Computed values

We ran GGA-PBEsol on MgTi$_2$C in R$\bar{3}$m and found that its softest optical mode frequency at q = 0 (negative if unstable) is 118.6 cm⁻¹.